DFT results

[LDA] GaAlSc2 [Fm-3m, #225]: lowest q = 0 optical phonon frequency ν_opt (minus sign if imaginary) = 189.6 cm^-1
[r2SCAN] La2TeSeHF [Imm2, #44]: effective mass of electrons = 0.37 m_0